CGe<sub>2</sub>Si<sub>3</sub> (Cm), P on the C site (P<sub>C</sub>) (site 1 of 2), 1 in 6 by MACE-MPA-0 (machine-learned potential) -> ΔE<sub>sub</sub> -1.25 eV
GaInTe<sub>2</sub> (R-3m), Pb on the In site (Pb<sub>In</sub>), 1 in 7 by r2SCAN meta-GGA (remark: doubtful: it includes the strain energy of another functional's geometry) -> ΔE<sub>sub</sub> 0.20 eV
α-quartz silicon dioxide, N on the O site (N<sub>O</sub>), 1 in 18 by optB86b-vdW (remark: doubtful: it includes the strain energy of another functional's geometry) -> ΔE<sub>sub</sub> 5.31 eV
GeSi<sub>2</sub>Sn (R3m), Bi on the Sn site (Bi<sub>Sn</sub>), 1 in 7 by LAK (remark: doubtful: it includes the strain energy of another functional's geometry) -> ΔE<sub>sub</sub> 1.39 eV